{"formula": "ordered Ta0.75Nb0.25C(0 1 0) surface", "sg": "No. 12", "case": "4.7 Å film", "xc": "DFT (r2SCAN)", "nearest-neighbor distance averaged over all atoms [Å]": 2.171, "separation of the film's two opposite outermost atomic planes [Å]": 3.198, "shortest interatomic distance d_min [Å]": 2.096}